{"compound": "3R-AlCuO2", "system": "Ir(Cu), on 1 of 16 sublattice sites", "method": "HLE16", "theoretical widest gap near the Fermi level [eV]": 1.609, "theoretical gap between filled and empty levels [eV]": 0.000}